First-principles data

Sn5SSeTe3 (I4mm, No. 107), constrained to the Pb5SSeTe3 lattice
functional: HSE06
calculated E$_g$^dir: 0.551 eV

BaTiO3 (Amm2), +1.5% biaxial strain in the (001) plane, other dimensions held
functional: r²SCAN
calculated E$_g$^dir: 3.305 eV
experiment: unstrained BaTiO3 (P4mm): smallest direct gap 3.05 eV (298 K, optical absorption)

AlInN2 (R-3m)
functional: LDA (VWN)
calculated E$_g$^dir: 2.160 eV
experiment: Al0.5In0.5N (alloy, wurtzite, P63mc): optical gap 2.56 eV (film, sputtered on sapphire, degenerate n-type 10^20-10^21 cm-3, Burstein-Moss shifted)

strontium zirconium titanium oxide (Sr$_2$ZrTiO$_6$) (No. 123)
functional: LAK
calculated E$_g$^dir: 2.697 eV

YLuAl2O6 (I-42m)
functional: PBE+SOC
calculated E$_g$^dir: 3.836 eV

Ga4 N3 P1 (No. 25)
functional: HSE06
remark: doubtful: the step to a band edge, which was taken from another method's bands, may not hold here
calculated E$_g$^dir: 1.460 eV

lead cadmium selenide (PbCdSe$_2$) (No. 166), (0001) in-plane biaxial strain of +3%
functional: TPSS
calculated E$_g$^dir: 0.534 eV

strontium aluminum bismuth oxide (Sr$_2$AlBiO$_6$) (No. 225), at 3 GPa
functional: HSE06@PBE
calculated E$_g$^dir: 2.137 eV

Mg2 O6 Si1 Sn1 (No. 146), in the Mg$_2$SnGeO$_6$ lattice
functional: LAK
calculated E$_g$^dir: 4.361 eV

calcium chloride (CaCl$_2$) (No. 225)
functional: PBEsol
calculated E$_g$^dir: 4.703 eV
experiment: CaCl2 (Pnnm): band gap 10.5 eV (single crystal, XPS and quantum yield)

lithium titanium tungsten oxide (Li$_2$TiWO$_6$) (No. 83)
functional: HSE06
calculated E$_g$^dir: 3.261 eV

Ni1 P1 Se3 (No. 146), (0001) in-plane biaxial strain of +1.5%
functional: LDA
calculated E$_g$^dir: 0.282 eV
experiment: unstrained Ni1 P1 Se3 (C2/m): optical gap 1.2 eV